First-principles data

Si<sub>3</sub>Ge (P-4m2) with a substitutional Pb concentration of 3.8×10²⁰/cm³ (1.04% of Si lattice sites) (ordered alloy, periodic array of neutral dopants, site beside 2 Si and 2 Ge, at the undoped r2SCAN lattice, a competing form, moved to the site beside 4 Si, site symmetry -42m) was studied in r2SCAN (remark: not checked against measurements), where its relative energy versus the ground-state form with site point symmetry mm2 equals 0.12 eV, its avg. NN bond length at the Pb atom equals 2.572 Å and its deviation of the lead position from the ideal site equals 0.00 Å.